First-principles data

1. WSe2 (space group P63/mmc), 2H polytype: r2SCAN+rVV10 Bader charge of Se (on the site beside 3 W) -0.57 e, Bader charge of W (on the site beside 6 Se) 1.14 e